First-principles data

compound; space group; functional; computed widest gap in the density of states around E_F [eV]; computed electronic gap between occupied and empty levels [eV]
Pb8S3SeTe4; R-3m; hybrid DFT (HSE06); 0.966; 0.966